clean RuAl(110) surface, surface Ru atom (bonded to 6 Al and 4 Ru, and to C of the adsorbate; 0.1 Å above the adsorbate-free surface's top heavy atom; one of 2 alike) beside reacted InMe3 (split into CH3In (on Al and Ru) and 2 × CH3 (on Al and Ru)), adsorbate coverage of 1.00 per nm² by PBEsol ΔSCF on r2SCAN+rVV10 geometries (remark: its lab check passed, but had no case like this; other products may be lower) -> Ru 3d5/2 CLS relative to the substrate component 0.12 eV